Calculated properties

r²SCAN gives CaLaCo<sub>2</sub>Ge<sub>4</sub> (Amm2) an avg. Bader vol. (Ca) of 13.7 Å^3, an avg. Bader vol. (La) of 21.4 Å^3, an avg. Bader vol. (Co) of 14.8 Å^3 and an avg. Bader vol. (Ge) of 21.4 Å^3.
r²SCAN gives Ti<sub>2</sub>NbC (R-3m) an avg. Bader vol. (Ti) of 10.2 Å^3, an avg. Bader vol. (Nb) of 24.5 Å^3 and an avg. Bader vol. (C) of 12.6 Å^3.
r²SCAN gives Ti<sub>3</sub>V (Fm-3m) an avg. Bader vol. (Ti) of 15.3 Å^3 and an avg. Bader vol. (V) of 21.5 Å^3.
r²SCAN gives La<sub>8</sub>InAl<sub>7</sub>O<sub>24</sub> (Pm-3m) an avg. Bader vol. (La) of 17.1 Å^3, an avg. Bader vol. (In) of 9.3 Å^3, an avg. Bader vol. (Al) of 3.1 Å^3 and an avg. Bader vol. (O) of 11.8 Å^3.